First-principles data

| compound | space group | system | theory | remark | result |
|---|---|---|---|---|---|
| antiperovskite AlLa₃N | Pm-3m | - | r2SCAN+SOC | - | N(E) within ~0.4 eV of EF 0.518 states/eV per atom |
| nine-layer rhombohedral BaO₃Ru | - | - | PBEsol | - | N(E) within ~0.4 eV of EF 0.589 states/eV per atom |
| cubic Mn | I-43m | Cd_Mn (site 3 of 4), 1 in every 29 substituted | PBEsol | doubtful | lattice parameter along the a axis 8.589 angstrom |
| orthorhombic BiCaLi | Pnma | (100) face, 11.5 Å thin film | PBEsol | doubtful: the cell's symmetry or starting geometry may have kept it from a lower structure | γ_surf 0.90 J m-2 |
| Rb2NiSb2 | Cmcm | (100) surface, 7.3 Å film | PBEsol+U | doubtful: it includes the strain energy of another functional's geometry | γ_surf 0.16 J m-2 |
| CaGa2As2O7 | R32 | S substituting for O (2-fold site), 1 in 21 | r2SCAN+rVV10 | - | ΔE_sub 2.57 eV |
| hexagonal NiSnY | P-62m | - | PET-OMat-S (machine-learned potential) | without LO-TO splitting | top zone-centre optical mode 202 cm⁻¹ |
| tetragonal BaCaZn | I4mm | (110) face, 13.6 Å thin film | r2SCAN+SOC | - | γ_surf 0.45 J m-2 |
| rhombohedral Cl₆K₂NaSb | R3 | V_K× (site 1 of 2), supercell of 30 atoms | TASK | - | net spin magnetisation per cell 1 μ_B; maximum local spin moment 0.254 μ_B |
| monoclinic HgIn₉Ti₄ | Pm | near pair | optPBE-vdW | doubtful: it includes the strain energy of another functional's geometry | pair binding energy (negative = bound) 0.016 eV |
| monoclinic ordered MoSe₁.₅Te₀.₅ | P2/m | 2D sheet, 2-layer | rev-vdW-DF2 | - | ionization energy 4.80 eV |
| InGaBP3 | Cm | (010) surface, 7.3 Å film | LDA | - | ionization energy 5.41 eV |
| Pd₃Te₂ | - | (010)-cut slab, approx. thickness 11 Å, S instead of the outermost Te | r2SCAN | - | E_vac − EF 4.96 eV |
| orthorhombic Al₂CV₆ | Immm | - | AM05 | - | N(E) within ~0.4 eV of EF 0.766 states/eV per atom |
| tetragonal AsNbO₅ | P4/n | (100) face, 6.6 Å thin film | HSE06 | - | calculated smallest direct gap 4.599 eV |
| monoclinic Ga₂Mg₅ | C2/c | (001) face, 11.3 Å thin film | r2SCAN | - | E_vac − EF 3.88 eV |
| MgPb2Se3 | P-3m1 | - | r2SCAN+SOC | - | cell volume per atom 26.3 Å³/atom |
| cubic F₆PdSb | Fm-3m | (001) face, 8.3 Å thin film | PBEsol | - | N(E) within ~0.2 eV of EF 0.622 states/eV per atom |
| monoclinic Ba₂BiLuO₆ | C2/m | Si_Bi, 1 in every 4 substituted | r2SCAN | - | net spin magnetisation per cell 1 μ_B; maximum local spin moment 0.203 μ_B |
| Zr2TaS6 | - | neutral S vacancy (next to 2 Ta and 1 Zr) in a sheet, 27-atom cell | PBEsol | - | E_vac − EF 5.27 eV |
| Mg12In3Bi | P4/mmm | neutral Bi-on-Mg antisite (site 5 of 5), 32-atom cell | r2SCAN | doubtful | N(E) within ~0.4 eV of EF 0.353 states/eV per atom |
| orthorhombic Ca₃CuPt₃ | Cmcm | Zn_Cu, 1 in every 6 substituted | PBEsol | - | ΔE_sub -0.67 eV |
| orthorhombic AlGaNP | Pmn2₁ | Nᵢ×, supercell of 32 atoms | r2SCAN | doubtful | net spin magnetisation per cell 1 μ_B; maximum local spin moment 0.281 μ_B |
| hexagonal Ge₃Y₅ | P6₃/mcm | Ag_Ge, 1 in every 12 substituted | r2SCAN | - | N(E) within ~0.4 eV of EF 0.617 states/eV per atom |